## rutile cell of 8 TiO₂ formula units in which germanium replaces 1 of the titanium atoms, no external stress
LDA results
remark: not checked against measurements
excess energy over the rutile end members, 0.875 TiO₂ + 0.125 GeO₂: 30.3 meV per formula unit

## rutile-type TiO₂–GeO₂ superlattice with (001) interfaces, 7:1 cation layers per repeat, no external stress
PBEsol results
remark: not checked against measurements
excess energy over the rutile end members, 0.875 TiO₂ + 0.125 GeO₂: 28.4 meV per formula unit